compound  symmetry  method  remark  effective mass of electrons [m_e]
LaScAg2F8  I4/mmm  DFT-LDA  -  0.57
orthorhombic ordered Ga$_{0.5}$Al$_{0.5}$BAs$_2$  Amm2  vdW-DF2  -  0.06
tetragonal AlCa$_3$O$_4$F  I4/mcm  r2SCAN+D3(BJ)-ATM  -  0.51
CdIn4P4S  R3m  GGA-PBEsol  -  0.05
monoclinic AgCuFr$_2$S$_3$O  Cm  r²SCAN  -  0.62
tetragonal TiCu$_2$Au$_2$S$_4$  I$\bar{4}$2m  GGA-PBEsol  -  0.45
CaGaTaO5  C2/c  r2SCAN+D3(BJ)  -  0.79
trigonal AlGa$_2$In$_3$N$_6$  P3m1  GGA-PBEsol  doubtful: the gap is so narrow that the bands may be inverted  0.07